{"compound": "a-GaZnO (Ga:Zn = 5:1)", "system": "Ga atom (bonded to 4 O at 1.80 to 1.89 Å) (the higher in coupling of 2 such), quenched sample no. 4, free of defects", "method": "LAK on r²SCAN geometries", "remark": "such values missed their lab check; a learned potential made the glass", "quadrupole coupling C_Q of ⁷¹Ga [MHz]": 17.1}